compound	space group	case	method	isomer shift δ at the Gd site referred to a source embedded in SmPd$_{3}$ [mm/s]	Gd quadrupole coupling constant [mm/s]	V$_{zz}$(Gd) [×10²¹ V/m²]	Gd quadrupolar asymmetry parameter η$_{Q}$
Ra2GdNpO6	Fm-3m	155Gd Mössbauer spectrum	r²SCAN	0.44	0.56	1.26	0.00